Computed values

When orthorhombic Ta3Ti3WCo5 (Imm2) is calculated with r²SCAN (remark: doubtful: it includes the strain energy of another functional's geometry), the E_f is -0.23 eV per atom.

When tetragonal Hf3P (I-4) is calculated with HSE06 (remark: doubtful: it includes the strain energy of another functional's geometry), the E_f is -0.85 eV per atom.

When YbAuIn2 (Cmcm) is calculated with AM05 (remark: doubtful: it includes the strain energy of another functional's geometry), the E_f is -0.61 eV per atom.

We ran SG4 on tetragonal Li2CuSn2 (I41/amd) (remark: doubtful: it includes the strain energy of another functional's geometry) and found that its E_f is -0.34 eV per atom.